Calculated properties

We ran PBEsol on Na3LaAs2 in P-3m1 and found that its directionally averaged hole effective mass (harmonic mean) is 0.654 m_e, its Voigt–Reuss–Hill shear modulus is 27.39 GPa, its Young's modulus E in the Hill approximation is 67.16 GPa, its C11 is 89.98 GPa and its C12 is 27.37 GPa.

We ran r2SCAN on Ag7PrO12 in Im-3 (uniaxial strain ε = +0.75% along [110]) and found that its ρ_calc is 7.451 g/cm3, its average nearest-neighbor distance is 2.085 angstrom, its shortest Pr nearest-neighbour distance is 2.699 angstrom, its distance from Pr to its farthest first-shell neighbor is 2.717 angstrom and its mean lateral strain ε_lat is -0.279 %.